Computed values

Compound; Theory; Remark; ΔH of reaction at 298 K [kJ/mol]
ligand redistribution NbI5(g) + Al(C2H5)3(g) → Nb(C2H5)I4(g) + Al(C2H5)2I(g); PW6B95-D3(BJ)//ωB97X-D3(BJ); not checked against measurements; -49.4
the gas-phase ligand exchange Nb(CH3)3Cl2 + BH3 → NbH(CH3)2Cl2 + BH2CH3; CCSD(T)//ωB97X-D3(BJ); not checked against measurements; -17.5